We ran MACE-MPA-0 (machine-learned potential) on La2RuAlO6 (space group I4/m) (-0.75% biaxial strain in the (001) plane) and found that its E(ε) − E(0) is 1.145 meV/atom and its ⟨σ_∥⟩ (tension positive) is -2.069 GPa.

We ran PET-OMat-S (machine-learned potential) on Fe3SnSi (space group R3m) (-1% biaxial strain in the (0001) plane) and found that its E(ε) − E(0) is 2.796 meV/atom and its ⟨σ_∥⟩ (tension positive) is -3.205 GPa.